Computed values

When delafossite LaCuO$_2$ (space group R$\bar{3}$m, no. 166) is calculated with r²SCAN, the shear elastic modulus is 27 GPa and the Young's modulus E is 75 GPa. When MgFe$_7$Co$_{24}$ (space group Pm$\bar{3}$m, no. 221) is calculated with r²SCAN, the shear elastic modulus is 62 GPa and the Young's modulus E is 167 GPa.